r2SCAN meta-GGA run on Sc₅Sb₃AsS in Imm2, #44 finished: average distance from Sb to its 6 nearest neighbors = 2.890 angstrom
HSE06+D3 run on Bi₃SbS₂Se₂Te₂ in Pm, #6 finished: average distance from Sb to its 6 nearest neighbors = 2.942 angstrom, average distance from Bi to its 6 nearest neighbors = 2.949 angstrom
r2SCAN meta-GGA run on Y₅LaSb₃As₃ in Cm, #8 finished: average distance from Sb to its 6 nearest neighbors = 3.092 angstrom, average distance from As to its 6 nearest neighbors = 2.997 angstrom
r2SCAN meta-GGA run on BiCa₈SbTe₄Br₂ in C222, #21 finished: average distance from Sb to its 6 nearest neighbors = 3.106 angstrom
HSE06+D3 run on Bi₃Sb₃Se₄S₂Te₃ in P1, #1 finished: average distance from Sb to its 6 nearest neighbors = 2.942 angstrom
HSE06 hybrid DFT run on TaSr₄SbN₂O₆ in Amm2, #38 finished: average distance from Sb to its 6 nearest neighbors = 2.015 angstrom
HSE06 hybrid DFT run on SrSbO₃ in C2/m, #12 finished: average distance from Sb to its 6 nearest neighbors = 2.126 angstrom
r2SCAN meta-GGA run on BaSbO3 in C2/m finished: average distance from Sb to its 6 nearest neighbors = 2.124 angstrom
rev-vdW-DF2 run on GeBiSbTe₄ in Cm, #8 finished: average distance from Sb to its 6 nearest neighbors = 3.110 angstrom, average distance from Bi to its 6 nearest neighbors = 3.150 angstrom
r2SCAN meta-GGA run on Pt6Zn2Pb3Sb in Pm finished: average distance from Sb to its 6 nearest neighbors = 2.713 angstrom, average distance from Pb to its 6 nearest neighbors = 2.821 angstrom